First-principles data

[r²SCAN] Ti₄Ca₃N₇ (C2/m, monoclinic): modulus of rigidity = 110 GPa, elastic modulus = 262 GPa
[r²SCAN+U] V₂AlBaLiSi₃O₁₂ (P2₁, monoclinic): modulus of rigidity = 45 GPa, elastic modulus = 118 GPa
[r²SCAN] Ga₂ZnLi₄ (Cmcm, orthorhombic): modulus of rigidity = 34 GPa, elastic modulus = 80 GPa
[r²SCAN+rVV10] ScBr₃ (scandium bromide) (R-3c, rhombohedral): modulus of rigidity = 22 GPa, elastic modulus = 53 GPa
[r²SCAN+U] NiPtRhIrO6 (R3): modulus of rigidity = 97 GPa, elastic modulus = 256 GPa
[r²SCAN+rVV10] ZnBe4Te5 (I-4): modulus of rigidity = 38 GPa, elastic modulus = 95 GPa
[r²SCAN+rVV10] OsAsS (P2₁, monoclinic): modulus of rigidity = 126 GPa, elastic modulus = 308 GPa
[r²SCAN] SiC (silicon carbide) (R-3, rhombohedral): modulus of rigidity = 79 GPa, elastic modulus = 200 GPa [expt.: SiC (phase not stated): Young's modulus 480 GPa (whisker); SiC (α, P63mc): shear modulus 179 GPa]
[r²SCAN] CaC2-type yttrium dicarbide: modulus of rigidity = 47 GPa, elastic modulus = 124 GPa
[r²SCAN] V₃Hf₂Si (P6₃/mmc, hexagonal): modulus of rigidity = 72 GPa, elastic modulus = 181 GPa
[r²SCAN] Mo₄LiN₅ (R3m, rhombohedral): modulus of rigidity = 136 GPa, elastic modulus = 346 GPa
[r²SCAN] Cu₅Si (pentacopper silicide) (P-62m, hexagonal): modulus of rigidity = 46 GPa, elastic modulus = 127 GPa
[r²SCAN+rVV10] InAsS (Pnma): modulus of rigidity = 20 GPa, elastic modulus = 50 GPa
[r²SCAN+rVV10] Cs2Sn2O3 (I213): modulus of rigidity = 14 GPa, elastic modulus = 36 GPa
[r²SCAN] NbB2 (R-3m): modulus of rigidity = 222 GPa, elastic modulus = 525 GPa [expt.: NbB2 (P6/mmm): Young's modulus 630 GPa]
[r²SCAN+rVV10] V₂PdS₆ (C2/m, monoclinic): modulus of rigidity = 28 GPa, elastic modulus = 70 GPa
[r²SCAN] BiSbTeSe₂ (R3m, rhombohedral): modulus of rigidity = 14 GPa, elastic modulus = 35 GPa
[PBEsol] BeTc (Pmma, orthorhombic): modulus of rigidity = 83 GPa, elastic modulus = 219 GPa
[r²SCAN+D4] GaGeSe (P3m1, trigonal): modulus of rigidity = 23 GPa, elastic modulus = 58 GPa
[r²SCAN] Ag3Ru4Te8SeCl (Pmn21): modulus of rigidity = 38 GPa, elastic modulus = 100 GPa
[LDA] Ni₆Dy₃CaP₆O₂ (P4mm, tetragonal): modulus of rigidity = 69 GPa, elastic modulus = 177 GPa
[r²SCAN] BiCaNa (F-43m, cubic): modulus of rigidity = 17 GPa, elastic modulus = 42 GPa
[r²SCAN] Cu₃Mn (Pm-3m, cubic): modulus of rigidity = 54 GPa, elastic modulus = 142 GPa
[r²SCAN] Fe₅Ta₃HfSb₄ (R3m, rhombohedral): modulus of rigidity = 82 GPa, elastic modulus = 211 GPa
[LDA] Ta₂CS₂ (tantalum carbosulfide) (R-3m, rhombohedral): modulus of rigidity = 53 GPa, elastic modulus = 130 GPa
[r²SCAN] ScAsS (Pnma, orthorhombic): modulus of rigidity = 40 GPa, elastic modulus = 97 GPa
[r²SCAN+rVV10] Sc₃Se₄ (Pm-3m, cubic): modulus of rigidity = 53 GPa, elastic modulus = 132 GPa
[r²SCAN] TaVN (P4/nmm): modulus of rigidity = 162 GPa, elastic modulus = 411 GPa
[r²SCAN+rVV10] Sn₃SeS₂ (Pnma, orthorhombic): modulus of rigidity = 21 GPa, elastic modulus = 51 GPa
[r²SCAN] In₂CuAsS₂ (I-4m2, tetragonal): modulus of rigidity = 27 GPa, elastic modulus = 70 GPa
[r²SCAN+U] Cr₂BaO₄ (Pmmn, orthorhombic): modulus of rigidity = 51 GPa, elastic modulus = 135 GPa
[r²SCAN] Ca₂GeN₂ (P4₂/mbc, tetragonal): modulus of rigidity = 60 GPa, elastic modulus = 146 GPa